Computed values

At the rev-vdW-DF2 level, Si2H6 adsorbed on W(110) (remark: an adsorbate has partly split) shows a nearest-neighbour Si_ads–W_surf distance of 2.49 Å, a nearest-neighbour H_ads–W_surf distance of 1.82 Å, a maximum Si-H bond length within the adsorbate of 1.78 Å and an intramolecular Si–Si bond length of the adsorbed species of 2.92 Å.